First-principles data

Compound	System	Method	Remark	Result
cyclo[CCCH₂CHCHCHCHCH]/IrSi(011), Si-terminated (axes b < a < c)	-	RPBE//rev-vdW-DF2	the same calculation in rev-vdW-DF2 missed its lab check	formation energy relative to CH₄(g) and H₂(g) 11.29 eV
CH₂NHCHC/Ni(111)	-	optB88-vdW//rev-vdW-DF2	the same calculation in rev-vdW-DF2 missed its lab check	E_f [CH₄(g)/NH₃(g)/H₂(g) reference] 3.57 eV
O interstitial in 5:1:6 (In:Ga:Zn) amorphous In-Ga-Zn oxide	at a site where it rests at charge 0 as a peroxide ion, with O bonded to In at 2.17 Å, Zn at 2.21 Å, In at 2.55 Å, and O bonded to In at 2.13 Å, In at 2.38 Å, In at 2.41 Å, Fermi level at the conduction band minimum, against ½O2	HSE06 (relaxed in HSE06)	a learned potential made the glass; not checked against measurements, and a related check on crystals missed; one site in one model	charged-state formation energy (q = 0) 0.51 eV; charged-state formation energy (q = -1) 0.21 eV; charged-state formation energy (q = -2) -0.55 eV
Mo(acac)2 on Mo(110)	acac: acetylacetonate	r2SCAN+rVV10//rev-vdW-DF2	the same calculation in rev-vdW-DF2 missed its lab check	ΔE_form (ref. Mo(s), CH₄(g), H₂O(g), H₂(g)) 6.20 eV